* Sr4BiBr5 (C2/m), (010) surface, 9.2 Å film: HISS+SOC ionization energy 3.77 eV
* BaMg₂AuSi (I4mm), (100) slab, 4.5 Å thick film: DFT-r2SCAN E_surf 0.85 J/m²